At the transition-state theory on HSE06-D3(BJ)//r2SCAN+rVV10 with a ωB97M-V cluster correction level, the etch step (*Si)GeH2Cl + HCl(g) → *SiH + GeH2Cl2(g) (HCl breaking the last Ge-Si back bond) on H-Si(111) surface with each top Si atom singly terminated (in-plane cell area of 1.15 nm²) (remark: r2SCAN+rVV10 missed its lab check on barriers) shows a decadic logarithm of the barrier-crossing frequency per vacant site in s⁻¹ from the gas at 1 Torr and 25 °C of -27.4, a decadic logarithm of the barrier-crossing frequency per vacant site in s⁻¹ from the gas at 1 Torr and 250 °C of -14.5, a decadic logarithm of the barrier-crossing frequency per vacant site in s⁻¹ from the gas at 1 Torr and 600 °C of -7.6, a log₁₀ of the surface reaction rate constant k (s⁻¹) from the adsorbed state at 25 °C of -21.7 and a log₁₀ of the surface reaction rate constant k (s⁻¹) from the adsorbed state at 250 °C of -7.4.